C4 Hf1 Ta4 V1 (P2/m), sulfur atom occupying a carbon lattice site (S_C) (next to 2 Hf, 3 Ta and 1 V), substituted fraction x = 1/16 | SevenNet-0 (machine-learned potential) | energy of substitution 0.1 eV
Ta2GaC MAX phase (P63/mmc), Zr substituting for Ta, 1 in 16 | r2SCAN+rVV10 | energy of substitution -0.6 eV
ScAl2Si (P4/mmm), Ge substituting for Al, 1 in 16 | LDA (remark: doubtful: it includes the strain energy of another functional's geometry) | energy of substitution 0.1 eV
Ag3 P1 Se4 (Pmn21), chromium atom occupying a phosphorus lattice site (CrP), substituted fraction x = 1/4 | MACE-MPA-0 (machine-learned potential) | energy of substitution -0.3 eV
TiIrCoAl (F-43m), Ru substituting for Ir, 1 in 8 | r2SCAN+rVV10 (remark: doubtful: it includes the strain energy of another functional's geometry) | energy of substitution 0.7 eV
ordered Cd0.6Hg0.4Se (Cm), phosphorus atom occupying a selenium lattice site (PSe) (site 3 of 5), substituted fraction x = 1/15 | r2SCAN | energy of substitution 2.0 eV
double perovskite Sr2CoMoO6 (I4/m), sodium atom occupying a strontium lattice site (NaSr), substituted fraction x = 1/6 | r2SCAN (remark: not the ground state) | energy of substitution 3.4 eV
Mg2 O6 W1 Zn1 (R3), calcium atom occupying a magnesium lattice site (CaMg) (site 2 of 2), substituted fraction x = 1/8 | r2SCAN (remark: doubtful) | energy of substitution -0.4 eV
Mo2GaC MAX phase (P63/mmc), selenium atom occupying a carbon lattice site (SeC), substituted fraction x = 1/8 | vdW-DF2 | energy of substitution 2.5 eV
YScInAl (P4mm), Hg substituting for In, 1 in 8 | PET-OMAD-S (machine-learned potential) | energy of substitution -0.1 eV
Mg1 Ni2 (Fd-3m), cobalt atom occupying a nickel lattice site (CoNi), substituted fraction x = 1/16 | TM (remark: doubtful: it includes the strain energy of another functional's geometry) | energy of substitution 0.4 eV
Mo5 Nb2 Ti1 (I4/mmm), hafnium atom occupying a titanium lattice site (HfTi), substituted fraction x = 1/4 | BEEF-vdW (remark: doubtful: it includes the strain energy of another functional's geometry) | energy of substitution 0.2 eV
Ga3 In1 P2 Sb2 (P-4m2), germanium atom occupying a gallium lattice site (GeGa) (next to 4 Sb), substituted fraction x = 1/12 | LDA (remark: doubtful: it includes the strain energy of another functional's geometry) | energy of substitution 1.0 eV
N1 Ni1 Si1 Sr1 (P4/nmm), carbon atom occupying a nitrogen lattice site (CN), substituted fraction x = 1/8 | HSE06 | energy of substitution 3.0 eV
Ba1 Ca1 Cu2 Si2 (P-3m1), antimony atom occupying a silicon lattice site (SbSi), substituted fraction x = 1/8 | MS-B86bl (remark: doubtful: it includes the strain energy of another functional's geometry) | energy of substitution -1.1 eV
Ti3Pt (Pm-3n), Ca substituting for Ti, 1 in 24 | r2SCAN | energy of substitution 2.7 eV
ordered Ba0.75Ca0.25Te (Cmmm), antimony atom occupying a tellurium lattice site (SbTe) (next to 5 Ba and 1 Ca), substituted fraction x = 1/16 | PBEsol | energy of substitution 2.5 eV
Ca2 F2 Te1 (I4/mmm), silver atom occupying a calcium lattice site (AgCa), substituted fraction x = 1/10 | WC | energy of substitution 4.7 eV
Hf2 Se2 Te4 Zr1 (P3m1), phosphorus atom occupying a selenium lattice site (PSe) (next to 3 Zr), substituted fraction x = 1/8 | rVV10 | energy of substitution 1.2 eV
Au5Ag2In6Sb2 (P1), Ge substituting for In (site 4 of 6), 1 in 12 | PBEsol | energy of substitution 0.6 eV
Mg2Cd4Se5Te (P3m1), Zn substituting for Mg (next to 3 Se and 1 Te), 1 in 8 | r2SCAN | energy of substitution 1.4 eV
K1 Te2 Tl1 (I4/mcm), tin atom occupying a thallium lattice site (SnTl), substituted fraction x = 1/8 | r2SCAN (remark: doubtful) | energy of substitution -0.2 eV
OII-hafnia, tellurium atom occupying a hafnium lattice site (TeHf), substituted fraction x = 1/8 | PBEsol | energy of substitution 8.0 eV
Ag1 Co2 Cu1 (I4/mmm), nickel atom occupying a copper lattice site (NiCu), substituted fraction x = 1/9 | PBEsol | energy of substitution -0.1 eV
La1 Pt4 Si4 Th1 (C2/m), arsenic atom occupying a silicon lattice site (AsSi) (site 2 of 2), substituted fraction x = 1/12 | r2SCAN+SOC (remark: doubtful: it includes the strain energy of another functional's geometry) | energy of substitution -0.3 eV
Bi2 Cl2 S1 Se1 (P3m1), antimony atom occupying a bismuth lattice site (SbBi) (next to 3 Cl and 3 Se), substituted fraction x = 1/8 | r2SCAN+D4 (remark: doubtful: it includes the strain energy of another functional's geometry) | energy of substitution 0.5 eV
Al1 N3 Si1 Zn1 (P1), lead atom occupying an aluminum lattice site (PbAl), substituted fraction x = 1/6 | r2SCAN | energy of substitution 7.2 eV
Se10 Sn4 Ta1 (P-3m1), chlorine atom occupying a selenium lattice site (ClSe) (site 2 of 5), substituted fraction x = 1/30 | HSE06+D3(BJ) | energy of substitution -0.3 eV
Ta2WSnS8 (P1), N substituting for S (site 4 of 8), 1 in 16 | SOGGA11 (remark: doubtful: it includes the strain energy of another functional's geometry) | energy of substitution 0.4 eV
Cd2 Hg4 Te7 Zn1 (Cm), antimony atom occupying a tellurium lattice site (SbTe) (site 4 of 7), substituted fraction x = 1/21 | PET-MAD-S 1.6 (machine-learned potential) | energy of substitution 1.5 eV
2H-silver, substitutional palladium dopant (PdAg), substituted fraction x = 1/36 | PBEsol (remark: doubtful) | energy of substitution -0.1 eV
Pd2 Sb1 (Cc), germanium atom occupying an antimony lattice site (GeSb) (9-fold site), substituted fraction x = 1/12 | MACE-MPA-0 (machine-learned potential) | energy of substitution -0.1 eV